Compound & Case & Method & Remark & B–Si bond length of the newly formed bond in the product [Å] \\
\hline
2×1-reconstructed Si(100) with both atoms of each dimer terminated by one H apiece & reaction Si-H* + B2H6 → Si-B2H5* + H2, 1.18 nm² cell & r2SCAN+rVV10 & other bonds change too & 2.16 \\